Simulation summary

PF₃/Ru(0001) / detailed balance with unit sticking on rev-vdW-DF2 (remark: this method missed its lab check on binding energies) / log10 of the desorption rate constant in s⁻¹ at 200 °C: -1.8 / log10 of the desorption rate constant in s⁻¹ at 300 °C: 1.3 / log10 of the desorption rate constant in s⁻¹ at 400 °C: 3.5
SiH₃Cl adsorbed on the Si-terminated HfSi(210) surface (b < c < a) / detailed balance with unit sticking on rev-vdW-DF2 (remark: this method missed its lab check on binding energies) / log10 of the desorption rate constant in s⁻¹ at 200 °C: 0.4 / log10 of the desorption rate constant in s⁻¹ at 300 °C: 3.3 / log10 of the desorption rate constant in s⁻¹ at 400 °C: 5.2
H2 adsorbed on Ru/Si-terminated CsCl-type RuSi(110) / detailed balance with unit sticking on r²SCAN+rVV10//rev-vdW-DF2 (remark: the same calculation in rev-vdW-DF2 missed its lab check on binding energies) / log10 of the desorption rate constant in s⁻¹ at 200 °C: 10.1 / log10 of the desorption rate constant in s⁻¹ at 300 °C: 10.9 / log10 of the desorption rate constant in s⁻¹ at 400 °C: 11.4
CFCOH/Cu(111) / detailed balance with unit sticking on optB88-vdW//rev-vdW-DF2 (remark: the same calculation in rev-vdW-DF2 missed its lab check on binding energies) / log10 of the desorption rate constant in s⁻¹ at 200 °C: -9.2 / log10 of the desorption rate constant in s⁻¹ at 300 °C: -4.5 / log10 of the desorption rate constant in s⁻¹ at 400 °C: -1.2
Si₃H₈ on the Si/Ti-terminated C54 TiSi₂(131) surface (a < b < c setting) / detailed balance with unit sticking on rev-vdW-DF2 (remark: this method missed its lab check on binding energies) / log10 of the desorption rate constant in s⁻¹ at 200 °C: -4.1 / log10 of the desorption rate constant in s⁻¹ at 300 °C: 0.1 / log10 of the desorption rate constant in s⁻¹ at 400 °C: 3.0
adsorption system SiH₃OC(CH₃)(CHC(CH₃)(O)) on cobalt (0001) / detailed balance with unit sticking on optB88-vdW//rev-vdW-DF2 (remark: the same calculation in rev-vdW-DF2 missed its lab check on binding energies; a lower, chelated state may have been missed; some starts fell apart, so it may be short-lived) / log10 of the desorption rate constant in s⁻¹ at 200 °C: 6.4 / log10 of the desorption rate constant in s⁻¹ at 300 °C: 8.2 / log10 of the desorption rate constant in s⁻¹ at 400 °C: 9.5
CH₃I adsorbed on the Mo/N-terminated (001) surface of β-Mo₂N / detailed balance with unit sticking on optB88-vdW//rev-vdW-DF2 (remark: the same calculation in rev-vdW-DF2 missed its lab check on binding energies) / log10 of the desorption rate constant in s⁻¹ at 200 °C: 3.2 / log10 of the desorption rate constant in s⁻¹ at 300 °C: 5.2 / log10 of the desorption rate constant in s⁻¹ at 400 °C: 6.5
cyclo[CH(SiH₃)CHCHCHCH]* on Si-terminated Mo₃Si(110) / detailed balance with unit sticking on r²SCAN+rVV10//rev-vdW-DF2 (remark: the same calculation in rev-vdW-DF2 missed its lab check on binding energies) / log10 of the desorption rate constant in s⁻¹ at 200 °C: -3.5 / log10 of the desorption rate constant in s⁻¹ at 300 °C: 0.4 / log10 of the desorption rate constant in s⁻¹ at 400 °C: 3.2
AlH2(N(CH3)2) adsorbed on Al-terminated θ-CuAl2(001) / detailed balance with unit sticking on RPBE//rev-vdW-DF2 (remark: the same calculation in rev-vdW-DF2 missed its lab check on binding energies; some starts fell apart, so it may be short-lived) / log10 of the desorption rate constant in s⁻¹ at 200 °C: 3.7 / log10 of the desorption rate constant in s⁻¹ at 300 °C: 6.2 / log10 of the desorption rate constant in s⁻¹ at 400 °C: 7.9
atomic I adsorbed on Mo/Si-terminated tetragonal MoSi2(110) / detailed balance with unit sticking on optB88-vdW//rev-vdW-DF2 (remark: the same calculation in rev-vdW-DF2 missed its lab check on binding energies) / log10 of the desorption rate constant in s⁻¹ at 200 °C: -16.5 / log10 of the desorption rate constant in s⁻¹ at 300 °C: -11.2 / log10 of the desorption rate constant in s⁻¹ at 400 °C: -7.5
SiH₃N(CH₃)₂/W(110) / detailed balance with unit sticking on rev-vdW-DF2 (remark: this method missed its lab check on binding energies) / log10 of the desorption rate constant in s⁻¹ at 200 °C: -15.5 / log10 of the desorption rate constant in s⁻¹ at 300 °C: -9.5 / log10 of the desorption rate constant in s⁻¹ at 400 °C: -5.3
Al(acac)I2 adsorbed on Al/Rh-terminated RhAl(110), acac: acetylacetonate / detailed balance with unit sticking on RPBE//rev-vdW-DF2 (remark: the same calculation in rev-vdW-DF2 missed its lab check on binding energies; an adsorbate has partly split; some starts fell apart, so it may be short-lived) / log10 of the desorption rate constant in s⁻¹ at 200 °C: 3.1 / log10 of the desorption rate constant in s⁻¹ at 300 °C: 5.7 / log10 of the desorption rate constant in s⁻¹ at 400 °C: 7.4
iodine adatom at the silicon-terminated (112) face of tetragonal WSi₂ / detailed balance with unit sticking on rev-vdW-DF2 (remark: this method missed its lab check on binding energies) / log10 of the desorption rate constant in s⁻¹ at 200 °C: -14.9 / log10 of the desorption rate constant in s⁻¹ at 300 °C: -9.9 / log10 of the desorption rate constant in s⁻¹ at 400 °C: -6.4
CH₃CHCH₂/Ni(111) / detailed balance with unit sticking on optB88-vdW//rev-vdW-DF2 (remark: the same calculation in rev-vdW-DF2 missed its lab check on binding energies) / log10 of the desorption rate constant in s⁻¹ at 200 °C: 6.5 / log10 of the desorption rate constant in s⁻¹ at 300 °C: 8.4 / log10 of the desorption rate constant in s⁻¹ at 400 °C: 9.6
C2H4 adsorbed on Mo(111) / detailed balance with unit sticking on RPBE//rev-vdW-DF2 (remark: the same calculation in rev-vdW-DF2 missed its lab check on binding energies) / log10 of the desorption rate constant in s⁻¹ at 200 °C: 8.1 / log10 of the desorption rate constant in s⁻¹ at 300 °C: 9.6 / log10 of the desorption rate constant in s⁻¹ at 400 °C: 10.6
CH₃CHO on Ni-terminated δ-Ni₂Si(100), indexed with b < a < c / detailed balance with unit sticking on rev-vdW-DF2 (remark: this method missed its lab check on binding energies) / log10 of the desorption rate constant in s⁻¹ at 200 °C: 7.1 / log10 of the desorption rate constant in s⁻¹ at 300 °C: 8.7 / log10 of the desorption rate constant in s⁻¹ at 400 °C: 9.7